Simulation summary

We ran PET-OMat-S (machine-learned potential) on a neutral Se vacancy in CuIn2S2Se2 [C2] (35-atom cell, from the pure elements) and found that its defect formation energy is 0.64 eV. We ran GGA-PBEsol on the point defect P_N (next to 6 Hf) in VTi2Hf2N5 [#166] (6.67% P) (remark: doubtful) and found that its largest local magnetic moment (spin contribution) is 0.532 μB. We ran GGA-PBEsol on Ni4Pt3 [#166] and found that its density of states within about 0.4 eV of the Fermi energy is 1.495 states/eV per atom, its spin polarisation of the electronic states near the Fermi level is -46.27 % and its largest local magnetic moment (spin contribution) is 0.705 μB. We ran GGA-PBEsol on a neutral Sb vacancy (site 2 of 6) in In4Al3AsSb6 [P1] (28-atom cell, from the pure elements) and found that its defect formation energy is 2.56 eV. We ran optB86b-vdW on a (110) slab of AgAuSb [#216] (9.1 Å film) (remark: doubtful) and found that its density of states within about 0.2 eV of the Fermi energy is 0.417 states/eV per atom. We ran GGA-PBEsol on the point defect Fe_Al (9-fold site) in Al3AgCo [#156] (1 in 27) and found that its density of states within about 0.4 eV of the Fermi energy is 0.344 states/eV per atom, its spin polarisation of the electronic states near the Fermi level is -7.34 %, its total spin magnetic moment of the cell is 3.703 μB and its largest local magnetic moment (spin contribution) is 2.797 μB. We ran r2SCAN meta-GGA on TiHfAs [#139] and found that its atomic volume is 17.2 Å³/atom. When Ga2CuPt4La [#166] is calculated with GGA-PBEsol, the density of states within about 0.4 eV of the Fermi energy is 0.425 states/eV per atom, the Voigt–Reuss–Hill shear modulus is 38.18 GPa, the polycrystalline Young's modulus (Hill) is 105.4 GPa, the single-crystal elastic constant C11 is 233.3 GPa, the single-crystal elastic constant C12 is 152.4 GPa and the single-crystal elastic constant C13 is 95.80 GPa.